First-principles data

crystal  symmetry  functional  result
Zr6FeAl2H10  P-62c  r²SCAN  H 1s PDOS per atom integrated over occupied states 1.1; occupied H 1s band center relative to the Fermi level -6.42 eV
Sc3Zr2  C2/m  r²SCAN  Sc 3d PDOS per atom integrated over occupied states 1.8; occupied Sc 3d band center relative to the Fermi level -0.93 eV; Zr 4d PDOS per atom integrated over occupied states 3.2; occupied Zr 4d band center relative to the Fermi level -1.28 eV